Formula & Space group & Case & Functional & Remark & Result \\
\hline
WAu5 & P-62m, No. 189 & - & PET-OMat-S (machine-learned potential) & without LO-TO splitting & maximum zone-center phonon frequency (no LO-TO splitting) 150 cm-1 \\
La8P4Se2S & C2/m, No. 12 & uniaxially strained by -1.6% along [010] & HSE06 & - & volume 28.6 Å^3/atom \\
Ba2NiAg3Si2 & P3m1, No. 156 & keeping the Ba2NiCu3Si2 lattice & r2SCAN & doubtful & Hill shear modulus 33.22 GPa; stiffness matrix element C11 175.0 GPa; stiffness matrix element C12 74.45 GPa; Poisson's ratio (Voigt–Reuss–Hill average) 0.350; longitudinal acoustic velocity (polycrystalline average) 4.505 km s⁻¹; isotropic aggregate VS 2.163 km s⁻¹ \\
YGeTaO6 & P312 & -1% biaxial strain in the (0001) plane & mBJ & doubtful & hole effective mass (harmonic mean over directions) 2.604 m_e \\
BaSr2Co3O6 & C2, No. 5 & - & r2SCAN & - & volume 15.6 Å^3/atom \\
elpasolite Cs2NaSmCl6 & - & P = 6 GPa & PBEsol & - & density of states N(E) averaged over approximately EF ± 0.2 eV 1.068 states/eV per atom; spin polarization near the Fermi level 100 %; max. atomic spin moment ms 5.021 Bohr magnetons \\
LuCrB4 & Cmmm & on the lattice of ScCrB4 & revTPSS & - & density of states N(E) averaged over approximately EF ± 0.4 eV 0.211 states/eV per atom \\
Au2Co2TeO6 & C2/m, No. 12 & +1.5% equibiaxial strain in (010) & HSE06 & - & max. atomic spin moment ms 2.713 Bohr magnetons \\